Ir2La6Pt in P-31m by r2SCAN meta-GGA -> ΔEf -0.73 eV atom⁻¹
Pd4Ge in P-1, interstitial O by r2SCAN meta-GGA -> interstitial oxygen binding energy -0.09 eV, V(host + one O atom) − V(host) 11.2 Å3, change in total magnetization of the cell upon insertion of one O atom 0.00 μB